Computed values

Calculations on GePt in P6_3mc, hexagonal with DFT-PBEsol yield a density of states N(E) averaged over approximately E_F ± 0.2 eV of 0.402 states/eV per atom.
Calculations on NbPtNi2Si4 in Pm with PET-OMat-S (machine-learned potential) (remark: without LO-TO splitting) yield a highest optical phonon frequency at Γ of 408 1/cm.
Calculations on HfNbSi4Ti2 in Pmm2, orthorhombic with DFT-PBE yield a ΔH_f of -0.5 eV atom⁻¹.
With PET-OMAD-S (machine-learned potential), we obtain for cubic perovskite BaO3Ti (uniaxial strain ε = -3.6% along [111]) an elastic strain energy of 16.02 meV atom⁻¹ and a σ (uniaxial, tension positive) of -11.48 GPa.
Calculations on ZrTa2WC4 in Cmmm (+2% biaxial strain in the (010) plane) with PET-OMat-S (machine-learned potential) yield a mean atomic volume of 12 Å³ per atom.
With DFT-PBEsol, we obtain for anatase (O2Ti) ((001) in-plane biaxial strain of +3%) an elastic strain energy of 18.03 meV atom⁻¹ and a mean in-plane stress σ_∥ (positive = tensile) of 8.773 GPa.
Calculations on C4Si3Ta in Cm, monoclinic ((100) in-plane biaxial strain of +0.5%) with DFT-PBE yield a lattice parameter a of 9.716 angstrom, a b of 2.603 angstrom, a cell parameter along the c axis of 7.202 angstrom, a D_calc of 5.980 g/cm^3, a mean NN distance of 1.794 angstrom and a shortest Ta nearest-neighbour distance of 2.170 angstrom.
With r2SCAN0, we obtain for rutile F2Fe in P4_2/mnm, tetragonal (uniaxial strain ε = -0.5% along [001]) a computed bandgap of 4.7 eV.
With rSCAN, we obtain for ordered W0.5Mo0.5N in P-6m2, hexagonal ((0001) in-plane biaxial strain of -1%) a density of states N(E) averaged over approximately E_F ± 0.2 eV of 0.549 states/eV per atom and an average band velocity magnitude at E_F of 6.301 10⁵ m/s.
Calculations on ordered Ge0.5Si0.5O2 in Cmmm, orthorhombic (shear strain of +1.5% between the [001] and [010] directions) with DFT-PBE yield a mean NN distance of 1.818 angstrom, a shortest O nearest-neighbour distance of 1.799 angstrom and a largest O–ligand distance in the first coordination shell of 1.955 angstrom.
Calculations on LiNbO6RbTa in R3m, rhombohedral with DFT-PBEsol yield a lowest ω_opt(Γ) (< 0 if imaginary) of 72.42 1/cm.
Calculations on Mo2W in P-3m1, trigonal ((0001) in-plane biaxial strain of +1%) with DFT-r2SCAN yield a density of states N(E) averaged over approximately E_F ± 0.2 eV of 0.509 states/eV per atom, an average band velocity magnitude at E_F of 7.822 10⁵ m/s, an elastic strain energy of 4.497 meV atom⁻¹ and a mean in-plane stress σ_∥ (positive = tensile) of 4.793 GPa.
With DFT-HSE06, we obtain for BaO6SrTi2 in P4/mmm, tetragonal a computed bandgap of 3.2 eV. Experiment gives Ba0.5Sr0.5TiO3 (alloy, Pm-3m) an optical gap of 3.05 eV (film, spin-coated at 5500 rpm on Si, annealed at 850 C, Tauc plot from reflectance).
With PBE+D3(BJ), we obtain for PtS2 in P-3m1, trigonal (uniaxial strain ε = -1.5% along [11-20]) a lowest ω_opt(Γ) (< 0 if imaginary) of 293.9 1/cm.
With PET-OMat-S (machine-learned potential), we obtain for HfO5W in Pmn2_1, orthorhombic ((010) biaxial strain, ε_∥ = +2%, ε_⊥ = 0) an elastic strain energy of 13.78 meV atom⁻¹ and a mean in-plane stress σ_∥ (positive = tensile) of 7.122 GPa.
With DFT-r2SCAN, we obtain for Mo5Si6Sr5 in Cm, monoclinic a computed bandgap of 0.0 eV.